CsRbAuTl2In4 (P4/nmm) by r2SCAN+rVV10 => calculated band gap 0.00 eV
RhBO3 (R-3c) by hybrid DFT (HSE06) => calculated least direct gap 3.23 eV
Ti2Ta2C2Bi (P63/mmc) by DFT (r2SCAN) => volume 14.8 Å³ per atom
NaCuReCl6 (P2_1, monoclinic) by r2SCAN+rVV10 => formation energy -1.12 eV per atom
Ca26ThC27Se9 (P-6m2, hexagonal) by G0W0 from r2SCAN, before the exciton => calculated band gap by G0W0, before the exciton 1.23 eV
Y6Co2Zn (Immm, orthorhombic) by DFT (r2SCAN) => formation energy -0.12 eV per atom
Ca5CuO6 (C2/m, monoclinic) by r2SCAN+U+rVV10 => density 3.85 g/cm³, energy above competing phases 79 meV/atom
YAuS2 (R-3m, rhombohedral) by hybrid DFT (HSE06) => calculated least direct gap 3.52 eV, calculated band gap with spin-orbit coupling 2.59 eV